We ran ωB97M-V/C-PCM//B3LYP-D4 on the aqueous cleavage of the Ta-O bond of TaO(OH)2-OTaO(OH)2 (a cluster model of Ta2O5) by H3PO4 (2 further explicit waters, etchant at 1 mol/L, a path on which the metal first binds the new group) (remark: this method missed its lab check; includes the metal's uptake of water; the metal may hold too few waters; forms with a further bridge, which can be much lower, were left out) and found that its product-complex free energy at 25 °C, referenced to the free reactants is -88.8 kJ/mol.

When the reaction Ir(hfac)(CO)2(g) + 15/4 O2(g) → Ir(s) + 3 CF2O(g) + 4 CO2(g) + 1/2 H2O(g) (hfac: hexafluoroacetylacetonate) is calculated with optB88-vdW//rev-vdW-DF2 (remark: this method missed its lab check, putting depositions too far uphill), the ΔE_elec of reaction is -15.97 eV, the reaction free energy at 200 °C with each gas at 1 bar is -17.94 eV, the reaction free energy at 300 °C with each gas at 1 bar is -18.34 eV and the reaction free energy at 400 °C with each gas at 1 bar is -18.74 eV.

We ran RPBE//rev-vdW-DF2 on Rh(CH2CHCH2)(CO)2 adsorbate on RhSi(011) in the MnP structure type (axis setting b < a < c), Si-terminated and precovered with 7.6 Cl atoms per nm² (A = 1.58 nm²) (remark: the same calculation in rev-vdW-DF2 missed its lab check on clean surfaces; the layer rearranges into a higher form than its reference, and a lower one may exist) and found that its ΔE_ads (negative for stable adsorption) is 2.06 eV and its adsorption energy difference from the bare surface (positive if weaker) is 3.09 eV.

We ran r²SCAN molecular dynamics on a recoiling Ga atom in InGaAs2 (CuAu-ordered zinc blende structure, bonded to 4 As, 144-atom cell at 0 K, kicked along [0.32 -1 -0.62], 23° from pointing at a bonded neighbour, on a line that passes 1.0 Å from the As atom 2.3 Å ahead) (remark: not checked against measurements) and found that its stored defect energy after relaxation (24.8 eV PKA) is 5.78 eV.

We ran transition-state theory on rev-vdW-DF2//r²SCAN+rVV10 on the reaction O-H* + CrCp2 → O-Cr(C5H5)* + CpH (first ligand exchange) on α-cristobalite SiO2(101) with 4.9 single silanols per nm² (1.63 nm² cell) (remark: r2SCAN+rVV10 missed its lab check on barriers; a spin crossing wasn't calculated; the products lie above the transition state) and found that its log10 of the rate constant in s⁻¹ from the adsorbed state at 100 °C is 0.6, its log10 of the rate constant in s⁻¹ from the adsorbed state at 200 °C is 3.1, its log10 of the rate constant in s⁻¹ from the adsorbed state at 300 °C is 4.7 and its log10 of the rate constant in s⁻¹ from the adsorbed state at 400 °C is 5.9.

When the band of the Al-O stretch of OH bonded to two Al (3 modes per cell) at the reacting site after the step O-SiMe3* + Al2Me6 → O-Al2Me5* + SiMe4 (earlier: SiMe3(NMe2) binds at O-H and loses NMe2 as HNMe2) on hydroxylated α-Al2O3(0001) surface with 15.3 bridging OH groups per nm² (simulation cell of 1.4 nm²) is calculated with rev-vdW-DF2 (remark: not checked against measurements; the product may have lower forms; less sure, as it couples to atoms that were held), the infrared intensity per cell for polarization perpendicular to the surface is 50 km/mol.

When a shorted capacitor of tetragonal (P4mm) PbZr0.5Ti0.5O3 (001) between Ru(0001) electrodes (11 cation planes thick, ending in PbO, ordered alloy, hcp Ru strained to fit the film, single domain, planes counted from the interface that the polarization points away from) is calculated with r²SCAN+rVV10 (remark: not checked against measurements; an interface reacted), the mean QTAIM charge of the cations in cation plane 1 is 1.26 e, the mean QTAIM charge of the cations in cation plane 2 is 2.42 e, the mean QTAIM charge of the cations in cation plane 3 is 1.39 e, the mean QTAIM charge of the cations in cation plane 4 is 2.45 e, the mean QTAIM charge of the cations in cation plane 5 is 1.39 e and the mean QTAIM charge of the cations in cation plane 6 is 2.45 e.

When the reaction GeH3SiH3(g) + H* → GeH3* + SiH4(g) (exchange with a surface group; the molecule's Ge atom gives one of its own H atoms to the leaving group, and takes the surface's) at a surface Ge atom on H-passivated Ge(111) (surface supercell of 1.25 nm²) is calculated with transition-state theory on rev-vdW-DF2//r²SCAN+rVV10 (remark: not checked against measurements), the log10 of the rate in s⁻¹ per unoccupied site for gas-phase reactant at 1 Torr crossing the barrier at 300 °C is -7.3, the log10 of the rate in s⁻¹ per unoccupied site for gas-phase reactant at 1 Torr crossing the barrier at 400 °C is -5.7, the log10 of the rate in s⁻¹ per unoccupied site for gas-phase reactant at 1 Torr crossing the barrier at 500 °C is -4.5, the log10 of the rate constant in s⁻¹ from the adsorbed state at 300 °C is 1.6 and the log10 of the rate constant in s⁻¹ from the adsorbed state at 400 °C is 3.4.

We ran r²SCAN+rVV10 on a shorted capacitor of polar (Pca21) HfO2 (111) between Ru(0001) electrodes (6 cation planes thick, hcp Ru strained to fit the film, abrupt single-domain model, polarization counted from cubic fluorite, with 1/2 O removed for each outermost cation at its top interface, polarized away from the top interface) (remark: not checked against measurements) and found that its zero-field out-of-plane polarisation of the structure at the film centre, referenced to the cubic fluorite phase is 35.9 μC cm⁻², its electric displacement at the centre of the film is 37.1 μC cm⁻², its relative change in out-of-plane lattice spacing from bulk to film center at the same in-plane lattice is -0.1 % and its average out-of-plane polar cation–anion displacement in the bulk is 0.17 angstrom.

We ran r²SCAN+rVV10 on rev-vdW-DF2 geometries on an ordered monolayer of the alcohol C18H38O (R-OH → RO* + ½ H2, R = octadecyl) on adsorbate-free Rh(111) surface (remark: not checked against measurements; a small difference, which magnifies errors) and found that its differential reaction energy per molecule from 4.02 to 4.60 molecules/nm² (negative = favorable) is -1.4 eV and its differential reaction energy per molecule from 4.60 to 5.36 molecules/nm² (negative = favorable) is -0.3 eV.

We ran RPBE on r²SCAN geometries on Zn diffusion by exchange with a vacancy in V2AlC [P63/mmc, No. 194] (substituting for Al, as a complex with a vacant Al site) (remark: not checked against measurements; activation energies built on it missed their lab check) and found that its activation energy for migration within the (001) plane is 0.73 eV and its peak energy of the highest impurity–vacancy exchange step, measured from the most strongly bound impurity–vacancy pair is 0.63 eV.

We ran harmonic transition-state theory on optB88-vdW//rev-vdW-DF2 on the step in which adsorbed RuF2 and adsorbed H react to give adsorbed RuF and adsorbed HF on Al/Ru-terminated RuAl(110) (remark: the same calculation in rev-vdW-DF2 missed its lab check on barriers; the saddle is only one stage's, and another may be higher; DFT didn't follow the whole path) and found that its log₁₀(k1/s⁻¹), forward step, per site with θ = 1 for each adsorbed reactant, T = 200 °C is -3.4, its log₁₀(k1/s⁻¹), forward step, per site with θ = 1 for each adsorbed reactant, T = 300 °C is -0.3, its log₁₀(k1/s⁻¹), forward step, per site with θ = 1 for each adsorbed reactant, T = 400 °C is 1.9 and its log10 of the reverse rate coefficient in s⁻¹ per surface site at 300 °C, for unit coverages of the reacting species is 8.2.